DFT results

Hf2ZrRhAu2Al3 (space group Amm2), neutral Hf on the Al site (site 2 of 2), supercell size: 36 atoms
functional: r2SCAN
electronic DOS in a window of about ±0.4 eV centered on the Fermi energy: 0.449 states/eV per atom

SrY2Ni4Ga2 (space group C2/m), (001) surface, 7.8 Å film
functional: LDA
remark: doubtful: it includes the strain energy of another functional's geometry
specific surface energy: 1.6 J/m^2

Zr2NbCN2 (space group P-3m1)
functional: r2SCAN+SOC
electronic DOS in a window of about ±0.2 eV centered on the Fermi energy: 0.303 states/eV per atom

PtAg3 (space group Pm-3m), Mg replacing Ag, 1 out of 24
functional: OFR2
electronic DOS in a window of about ±0.4 eV centered on the Fermi energy: 0.289 states/eV per atom

AlB2-type MgB2, Mo replacing Mg, 1 out of 8
functional: r2SCAN
electronic DOS in a window of about ±0.4 eV centered on the Fermi energy: 0.295 states/eV per atom

Ca2La2Ru (space group P4/mmm), neutral C at an interstitial site, supercell size: 30 atoms
functional: PBEsol
electronic DOS in a window of about ±0.4 eV centered on the Fermi energy: 0.890 states/eV per atom

RhPt2 (space group I41/amd), (001) facet, 5.8 Å thin film
functional: LDA
remark: doubtful: it includes the strain energy of another functional's geometry
specific surface energy: 2.8 J/m^2

FeRhCoGa (space group F-43m), (110) surface, 6.2 Å film
functional: SevenNet-0 (machine-learned potential)
specific surface energy: 1.8 J/m^2

ZnO (space group Cm)
functional: r2SCAN
computed energy band gap: 1.2 eV
observed: ZnO (phase not stated): band gap 3.4 eV (bulk, experimental value)

K2HfTaO6 (space group Fm-3m), Rb replacing K, 1 out of 8
functional: r2SCAN
ΔE_sub: 0.4 eV

WTi2Si2C5 (space group R3m), neutral Si on the W site, 40 atoms per supercell, pure elements as reference
functional: r2SCAN
energy of formation: -0.8 eV

FeCo3Ga2 (space group P4/mmm)
functional: PBEsol
B0: 204 GPa

Ta2NbIn2Se6 (space group R32), (10-11) facet, 15.2 Å thin film
functional: PBEsol
electronic DOS in a window of about ±0.2 eV centered on the Fermi energy: 0.298 states/eV per atom

AgAlO2 (space group P63/mmc), (10-10) facet, 10.0 Å thin film
functional: r2SCAN
specific surface energy: 1.0 J/m^2

NiPtBi2 (space group P-3m1)
functional: PET-OMat-S (machine-learned potential)
atomic volume: 22 A^3/atom

Rb2KAs (space group P63/mmc), (0001) facet, 10.7 Å thin film
functional: LDA
electron affinity χ: 2.1 eV